DFT results

the removal of PH3 from gaseous Pt(CO)3(PH3) to leave Pt(CO)3 was studied in ωB97M-V//ωB97X-D3(BJ) (remark: not checked against measurements), where its bond dissociation energy D_0 equals 0.65 eV. the gas-phase dissociation Pt(MeCp)Me3 → Pt(MeCp)Me2 + CH3 was studied in r²SCAN-D4//ωB97X-D3(BJ) (remark: not checked against measurements), where its bond dissociation energy D_0 equals 2.05 eV. Within ωB97M-V//ωB97X-D3(BJ), the gas-phase dissociation Si(NHtBu)2 → Si(NHtBu) + NHtBu (remark: not checked against measurements) is found to have a bond dissociation energy D_0 of 4.04 eV. the gas-phase dissociation SnF4(SMe2) → SnF3(SMe2) + F was studied in ωB97M-V//ωB97X-D3(BJ) (remark: not checked against measurements), where its bond dissociation energy D_0 equals 4.67 eV. Within CCSD(T)//ωB97X-D3(BJ), the removal of one fluorine atom from an isolated XeF2 molecule to leave XeF (remark: not checked against measurements) is found to have a bond dissociation energy D_0 of 2.52 eV. Within r²SCAN-D4//ωB97X-D3(BJ), the gas-phase dissociation Ir(CO)3(NO) → Ir(CO)3 + NO (remark: not checked against measurements) is found to have a bond dissociation energy D_0 of 2.38 eV. Within B2GP-PLYP-D3(BJ)//ωB97X-D3(BJ), the gas-phase dissociation Hhfac → hfac + H (parent molecule: hexafluoroacetylacetone (enol), hfac: the neutral radical of the hexafluoroacetylacetonato ligand) (remark: not checked against measurements) is found to have a bond dissociation energy D_0 of 4.25 eV. the gas-phase dissociation HfCp2Br2 → HfCp2Br + Br was studied in r²SCAN-D4//ωB97X-D3(BJ) (remark: not checked against measurements), where its bond dissociation energy D_0 equals 3.93 eV. the removal of one chlorine atom from an isolated CH2ClCH2Cl molecule to leave CH2ClCH2 (parent molecule: 1,2-dichloroethane) was studied in ωB97M-V//ωB97X-D3(BJ) (remark: not checked against measurements), where its bond dissociation energy D_0 equals 3.57 eV. Within ωB97M-V//ωB97X-D3(BJ), the removal of CO from gaseous MoBr(CO)3 to leave MoBr(CO)2 (remark: not checked against measurements; a ground state's spin is unsure) is found to have a bond dissociation energy D_0 of 1.68 eV. the gas-phase dissociation Cr(CO)5 → Cr(CO)4 + CO was studied in ωB97M-V//ωB97X-D3(BJ) (remark: not checked against measurements), where its bond dissociation energy D_0 equals 1.54 eV. Within r²SCAN-D4//ωB97X-D3(BJ), the removal of one fluorine atom from an isolated AlFBr2 molecule to leave AlBr2 (remark: not checked against measurements) is found to have a bond dissociation energy D_0 of 6.39 eV. the gas-phase dissociation TaCl5(NCMe) → TaCl5 + MeCN (NCMe: acetonitrile) was studied in r²SCAN-D4//ωB97X-D3(BJ) (remark: not checked against measurements), where its bond dissociation energy D_0 equals 0.85 eV. Within PBE0-D3(BJ)//ωB97X-D3(BJ), the gas-phase dissociation HfCp2Me2 → HfCpMe2 + Cp (remark: not checked against measurements) is found to have a bond dissociation energy D_0 of 4.36 eV. the removal of one bromine atom from an isolated CHFBr molecule to leave CHF was studied in r²SCAN-D4//ωB97X-D3(BJ) (remark: not checked against measurements), where its bond dissociation energy D_0 equals 3.11 eV. the gas-phase dissociation MgCp(NHMe) → Mg(NHMe) + Cp was studied in B2GP-PLYP-D3(BJ)//ωB97X-D3(BJ) (remark: not checked against measurements), where its bond dissociation energy D_0 equals 3.57 eV. Within B2GP-PLYP-D3(BJ)//ωB97X-D3(BJ), the gas-phase dissociation Te(tBu)F → TeF + tBu (remark: not checked against measurements) is found to have a bond dissociation energy D_0 of 2.12 eV. Within CCSD(T)//ωB97X-D3(BJ), the gas-phase dissociation BBr3(SMe2) → BBr2(SMe2) + Br (remark: not checked against measurements) is found to have a bond dissociation energy D_0 of 3.93 eV. the removal of OH from gaseous MoOCl(OH) to leave MoOCl was studied in CCSD(T)//ωB97X-D3(BJ) (remark: not checked against measurements; some of this molecule's thresholds have a large triples correction), where its bond dissociation energy D_0 equals 4.55 eV. the removal of one iodine atom from an isolated GeF3I molecule to leave GeF3 was studied in CCSD(T)//ωB97X-D3(BJ) (remark: not checked against measurements), where its bond dissociation energy D_0 equals 2.78 eV. the gas-phase dissociation (CF3)2C=CH2 → CF3CCH2 + CF3 (parent molecule: hexafluoroisobutene) was studied in CCSD(T)//ωB97X-D3(BJ) (remark: not checked against measurements), where its bond dissociation energy D_0 equals 4.57 eV. Within B2GP-PLYP-D3(BJ)//ωB97X-D3(BJ), the gas-phase dissociation TeMe(NCO) → Te(NCO) + CH3 (remark: not checked against measurements) is found to have a bond dissociation energy D_0 of 2.18 eV. Within PBE0-D3(BJ)//ωB97X-D3(BJ), the removal of one chlorine atom from an isolated TaCl2I molecule to leave TaClI (remark: not checked against measurements; a ground state's spin is unsure) is found to have a bond dissociation energy D_0 of 4.79 eV. Within PBE0-D3(BJ)//ωB97X-D3(BJ), the gas-phase dissociation SiEt4 → SiEt3 + C2H5 (remark: not checked against measurements) is found to have a bond dissociation energy D_0 of 3.58 eV.